DFT results

Crystal; Space group; Method; Result
monoclinic SrYZr8C3N7; P2/m; DFT-PBEsol; total magnetic moment per atom 0.00 Bohr magnetons per atom
triclinic La2LuAlSi2O10; P-1; DFT-HSE06; theoretical band-gap energy 6.58 eV